First-principles data

Within r2SCAN ΔSCF, a Ru atom (bonded to 1 Si at 2.34 Å and 9 Ru at 2.54 to 2.74 Å; in the electrode's outer plane) in a stack of amorphous SiO<sub>2</sub> film with Ru(0001) top and bottom electrodes and 1.1 × 10¹⁴ cm⁻² of extra oxygen (remark: atoms' shifts narrowly missed their lab check; one small model of the interface) is found to have an offset of the solid's Fermi-referenced Ru 3d binding energy from the vacuum-referenced Ru 3d ionization energy of gaseous RuO<sub>4</sub> of -15.48 eV and a shift in Ru 3d binding energy from its average over the electrode's interior ruthenium atoms of -0.36 eV.